Computed values

When a free-standing (0001) film of 4 cation layers cut from hexagonal (P-3m1) La2O3 (indexed on a 3.9 × 3.9 × 6.1 Å cell, 2×2 cell, with 3 HCl taken up on each face per 53 Å² cell) is calculated with r2SCAN+rVV10 (remark: not checked against measurements; the film left that phase as it relaxed, and what it became depends on the search; the phase may yet survive in DFT; sensitive to the arrangement of H), the mean bond length of Cl bound to 3 cations (at the face with the lower vacuum level) is 2.97 Å, the mean Bader charge of Cl bound to 3 cations (at the face with the lower vacuum level) is -0.75 e, the mean bond length of O bound to 4 cations (at the face with the lower vacuum level) is 2.46 Å, the mean Bader charge of O bound to 4 cations (at the face with the lower vacuum level) is -1.35 e, the mean bond length of OH bound to 3 cations (at the face with the lower vacuum level) is 2.54 Å and the mean Bader charge of OH bound to 3 cations (at the face with the lower vacuum level) is -0.73 e.